DFT results

[Ni(C$_7$H$_6$N$_2$)(H$_2$O)$_5$]2+ in water, octahedral, triplet, ligand bound by 1 ring N, protonated at ring N; ligand, in any protonation state: benzimidazole | ωB97M-V/SMD//B3LYP-D4 with 12 explicit outer waters | net IAO charge on the outer-sphere waters 0.40 e
Ta$_3$Bi$_2$S$_6$ (P6$_3$/mcm, hexagonal), structure optimized with r2SCAN | DFT-PBEsol | G/A (ballistic) across (0001) 0.137 ×10¹⁵ S/m² | G/A (ballistic) across (10$\bar{1}$0) 0.215 ×10¹⁵ S/m² | G/A (ballistic) across (11$\bar{2}$0) 0.218 ×10¹⁵ S/m² | G/A (ballistic) across (10$\bar{1}$1) 0.221 ×10¹⁵ S/m²
clean Si(001)-2×1, with its top layer of Ge, reaction As (adatom) + Ge (top layer) → As (top layer) + Ge (adatom) (an adatom's exchange into the top layer), 2.36 nm² cell | rev-vdW-DF2//r2SCAN+rVV10 (remark: not checked against measurements) | activation barrier 0.57 eV | barrier for the reverse reaction 0.89 eV
hydroxylated α-Al$_2$O$_3$(0001) (15.3 bridging OH/nm²), C atom (in C4H12NSi; bonded to 2 H, N and C; one of 2 alike) of the adsorbed product of the step O-H* + SiH2(NEt2)2 → O-SiH2(NEt2)* + HNEt2, coverage = 0.73/nm2 | r2SCAN on r2SCAN+rVV10 geometries (remark: the product may have lower forms) | initial-state Bader charge of C (no core hole) 0.34 e | C Bader charge (core-hole state, incl. hole charge) -0.74 e | adsorbate Bader electron gain in the core-hole state (overstates charge transfer) 0.10 | spread of the C 1s initial-state shifts across like atoms (highest minus lowest) 0.08 eV
anatase TiO2 (I41/amd), interstitial Ar | r2SCAN with HSE06 band edges (remark: the carriers may be the host's own; a lower state may be missing; the guest may have taken a host atom's site; the host's gap is unsure; the carriers probably lie mostly on the host's atoms) | (0/2+) defect level above the top of the valence band 1.95 eV | (0/2+) defect level below the bottom of the conduction band 1.68 eV
monoclinic hafnium dioxide, Au interstitial defect (Au$_{\mathrm{i}}$), ground-state configuration in each charge state | hybrid DFT (HSE06) (remark: not checked against measurements) | (+/3+) defect level above the top of the valence band 2.13 eV | pressure coefficient of the (+3/+1) transition level relative to the valence band maximum -9 meV/GPa | d(E$_C$ − E$_T$)/dp, +3/+1 level 9 meV/GPa
pair of neutral Zn and Bi atoms in vacuum, b = 0 trajectory on the lowest electronic state found, as a function of relative translational energy | scalar-relativistic r2SCAN (remark: not checked against measurements) | minimum approach distance at an energy of 300 eV 0.925 angstrom | minimum approach distance at an energy of 1000 eV 0.682 angstrom | minimum approach distance at an energy of 3000 eV 0.502 angstrom
CdPt (P4/mmm, tetragonal) | RPBE | cell parameter a 3.0312 angstrom | c 3.9171 angstrom
loss of one O atom from adsorbed PF$_2$O to the Rh(211) surface, leaving PF$_2$* and O* | optB88-vdW//rev-vdW-DF2 (remark: the same calculation in rev-vdW-DF2 missed its lab check) | energy barrier for the surface reaction from the adsorbed initial state 0.95 eV
the Sc vacancy on Sc/Si-terminated CrB-type ScSi(010), ideal cut, lowest-energy termination | PBEsol + transition-state theory with r2SCAN vibrations (remark: the same calculation in r2SCAN missed its lab check on pure metals' adatoms) | log10 of the [001]-direction defect diffusion coefficient in cm²/s at 300 °C -28.0 | common logarithm of the surface mass-transport product δD (cm³/s) for diffusion along [001] in stoichiometric material at 100 °C -59.5 | common logarithm of the surface mass-transport product δD (cm³/s) for diffusion along [001] in stoichiometric material at 300 °C -41.9 | common logarithm of the surface mass-transport product δD (cm³/s) for diffusion along [001] in stoichiometric material at 400 °C -37.0
Si(100)-(2×1) surface with one OH and one H per dimer and all OH groups aligned on one side of the row, reaction OH* + BuSH → SBu* + H2O (BuSH = butanethiol), lateral cell area: 1.18 nm² | optB88-vdW//r2SCAN+rVV10 (remark: r2SCAN+rVV10 missed its lab check on barriers) | reaction barrier from the adsorbed state 1.08 eV | transition-state energy referenced to the reactants at infinite separation 0.31 eV
the gas-phase dissociative ionization e⁻ + SbCl2Br → SbClBr⁺ + Cl + 2 e⁻ | B2GP-PLYP-D3(BJ)//ωB97X-D3(BJ) (remark: not checked against measurements) | thermochemical threshold at 0 K 11.44 eV
free-standing 2H-MoSe$_2$ monolayer with an adsorbed K atom | hybrid DFT (HSE06) (remark: depends on the cell's size; such values missed their lab check) | (0/+) defect level above the top of the valence band 1.55 eV | (0/+) defect level below the bottom of the conduction band 0.43 eV | CTL (+1/0) w.r.t. vacuum -4.18 eV
amorphous 2:1:1 indium-gallium-zinc oxide, O atom (bonded to 2 In and 1 Ga; 2.82 Å from the defect) at interstitial H (charge +1; as a hydroxyl; nearest metals In at 2.4 Å, In at 2.5 Å, Ga at 2.6 Å, In at 2.8 Å and In at 3.0 Å) | LAK on r2SCAN geometries (remark: such values missed their lab check; a learned potential made the glass) | NQCC C_Q for ¹⁷O 4.40 MHz
In at the Σ9 (221)[1-10] symmetric tilt grain boundary in bcc Mo, one solute atom per 0.89 nm² | DFT (r2SCAN) (remark: not checked against measurements) | energy change on moving the solute from a substitutional site in bulk Mo to its most stable site on either fracture surface -2.62 eV
elementary step TaF$_5$* + AlH$_3$* → AlH$_3$F* + TaF$_4$* on Al-terminated Al$_3$Ta(110) | rev-vdW-DF2 (remark: this method puts whole depositions too far uphill) | reaction energy at infinite separation of the adsorbed species -0.15 eV
one Fe atom on a free-standing h-BN sheet, one layer thick, with a 21.8° grain boundary built from 5-7 dislocation cores with N-N bonds | RPBE on r2SCAN+rVV10 geometries (remark: not checked against measurements; a trap on the path costs more to leave; from below, a trap on the path costs more to leave) | E$_a$ for penetration of the sheet from above, from the landing site 0.82 eV | E$_b$(bottom→top) through the sheet, referenced to the landing site 1.01 eV
O-covered Ir(111) (0.25 ML, fcc sites, 2×2), O atom (in C2F3O2; bonded to C, and to Ir of the surface; one of 2 alike) of reacted CF3COOH (split into C2F3O2 (on Ir) and H (on O)), coverage = 0.98/nm2 | PBEsol ΔSCF on r2SCAN+rVV10 geometries (remark: its lab check passed, but had no case like this; other products may be lower) | binding energy of the O 1s photoemission line (zero at the Fermi level, calibrated using one measured line) 531.90 eV
amorphous In-Ga-Zn oxide (In:Ga:Zn = 3:1:2), O atom (bonded to 2 In and 1 Zn; 2.81 Å from the defect) at interstitial H (charge +1; as a hydroxyl; nearest metals In at 2.4 Å, In at 2.6 Å, In at 2.8 Å, In at 2.9 Å and In at 3.4 Å) | DFT (r2SCAN) (remark: such values missed their lab check; a learned potential made the glass; the sign means little, as η is near 1) | NQCC C_Q for ¹⁷O 3.13 MHz | quadrupolar asymmetry parameter η$_Q$ 0.90
TiN(111) capped by 1 ML O in the next-layer N positions, with one in three O bearing H, HfCl4 adsorbed, lateral cell area: 0.93 nm² | optB88-vdW//r2SCAN+rVV10 (remark: not checked against measurements; includes a surface proton's move) | E$_{ads}$ of the molecule (negative = bound) -1.34 eV
hydroxylated (101) face of α-cristobalite SiO$_2$ with 4.9 OH nm⁻² present as single silanols, band of the O-H stretch of weakly hydrogen-bonded OH bonded to Si (2 modes per cell) at the reacting site after the step O-H* + SiPh(OMe)3 → O-SiPh(OMe)2* + MeOH, lateral cell size 1.6 nm² | r2SCAN+rVV10 (remark: such values missed their lab check in r2SCAN+rVV10; the product may have lower forms) | lowest harmonic frequency in the band 3731 1/cm | harmonic vibrational frequency of the band's highest mode 3743 1/cm
Bi$_2$Pd$_3$S$_2$ (C2/m, monoclinic), crystal structure from r²SCAN, lattice constants ordered c < b < a | LAK + Boltzmann transport with a constant mean free path (remark: the same calculation in r2SCAN missed its lab check; so anisotropic that a polycrystal's value can lie far from the mean) | 1/(e·abs(mean R$_H$)) at 295 K 3.58 ×10²² cm⁻³ | μ$_H$/λ at 295 K (mean free path λ in nm) 0.708 cm²/(V s)
H/β-Ga$_2$O$_3$(010) (reconstructed, no other adsorbates, H coverage 7.3 nm⁻²), lateral cell area of 1.37 nm² | r2SCAN+rVV10 (remark: a rebuilt layer, which a real surface needn't reach) | ΔE$_{vac}$ vs. the unmodified surface (referenced to the potential deep in the slab) -1.61 eV
wolfram (Im$\bar{3}$m, cubic), isolated 1.11 nm thick (100) slab, 7-monolayer film, J ∥ [001], 300 K | PBEsol on rescaled r2SCAN geometries (remark: not checked against measurements; the relaxation wasn't fully converged; functionals differ widely on its moments) | width-normalised Sharvin conductance G$_{Sh}$/W 13.7 G₀/nm | ballistic conductance per unit area 0.960 ×10¹⁵ S/m² | ratio of ballistic conductance per cross-sectional area to that of the bulk 0.970 | fraction of bulk conductivity at the same constant scattering time 0.512